At the RPBE//rev-vdW-DF2 level, RhCl(PF3)2(a) + BH2(a) → Rh(PF3)2(a) + BH2Cl(a) on a Rh(100) surface (remark: this method puts whole depositions too far uphill; a bond is so stretched that an adsorbate may be little more than its pieces; a ligand is bound by another atom than usual) shows a ΔE_r (each adsorbed species calculated separately) of 1.04 eV.
At the HSE06-D3(BJ)//r²SCAN+rVV10 level, the etch step (*Ge)2(*GeF)SiF + F2(g) → (*Ge)(*GeF)SiF2 + *GeF (F2 breaking the Si-Ge back bond) on Si0.5Ge0.5(100)-2×1 with one F saturating the dangling bond of each dimer atom (cleavage of the 2.38 Å bond of the Si initially coordinated by F at 1.59 Å and Ge at 2.38, 2.38 and 2.46 Å, cell area 1.22 nm²) (remark: not checked against measurements; one random arrangement of the alloy) shows an energy of the product state with respect to the non-interacting reactants of -6.32 eV.
According to r²SCAN+rVV10//rev-vdW-DF2, SiHCl3* dissociation to SiHCl2* + Cl* on the Co/Si termination of CoSi(100), Cp-precovered at 1.9 nm⁻² (supercell area of 1.56 nm²) (remark: not checked against measurements; the slab's lower magnetic state isn't used) has a ΔE_r (each adsorbed species calculated separately) of -1.51 eV.
According to optB88-vdW//rev-vdW-DF2, Zr(CH3)2* → Zr(CH3)* + CH3* on D0₂₃ ZrAl3(110) (Al-terminated) (remark: this method puts whole depositions too far uphill) has a ΔE_r (each adsorbed species calculated separately) of 0.42 eV.
According to rev-vdW-DF2, Mo(NH)(PF3)4* dissociation to Mo(PF3)4* + NH* on β-Mo2N(001) (Mo/N termination) (remark: this method puts whole depositions too far uphill; a bond is so stretched that an adsorbate may be little more than its pieces) has a ΔE_r (each adsorbed species calculated separately) of -0.32 eV.
At the ωB97M-V//r²SCAN+rVV10 level, the reaction PH2* → PH* + H* (decomposition of an adsorbed fragment; the group's H moves to a surface Si atom that is bonded to its site) at the two atoms of one dimer (Si-PH2 and bare Si) on otherwise H-saturated 3C-SiC(001)-2×1 slab (1.52 nm² supercell) (remark: not checked against measurements; the reference surface relaxed to a lower form) shows a reaction energy, E(products) − E(reactants) of -0.32 eV.
According to optB88-vdW//rev-vdW-DF2, adsorbed SiH3SiH2SiH2 splitting into adsorbed SiH3SiH2 and SiH2 on tetragonal MoSi2(110) with Mo/Si termination (remark: not checked against measurements; a bond is so stretched that an adsorbate may be little more than its pieces; an adsorbate has partly split) has a ΔE_r (each adsorbed species calculated separately) of -0.23 eV.
According to PBE0-D3(BJ) on r²SCAN+rVV10 geometries, the reaction Si-N + H2 → Si-H + H-N of one molecule with one Si-N bond in amorphous SiCN:H with a hydrogen content of 21 at.% (simulation cell Si46N32C26H28) (one typical site, r(Si–N) = 1.81 Å, CN of attacked Si = 3 N + 1 C, CN of leaving N = 3 Si, θ(Si–N–Si) = 113°, 121° from the reacting bond) (remark: the same calculation in r2SCAN+rVV10 missed its lab check on reaction energies; the glass is a bond-switching model; other bonds change too; this glass's gap and easiest reactions may be those of defects) has an energy of reaction from the separated gas molecule and glass, negative when energetically favored of 0.78 eV.